Simulation summary

When Cd2ZnTe3 (Pm, #6) is calculated with PET-OMAD-S (machine-learned potential), the bulk modulus K is 42 GPa.

We ran SevenNet-0 (machine-learned potential) on Al5Cu4Ni (C2/m, #12) and found that its bulk modulus K is 109 GPa.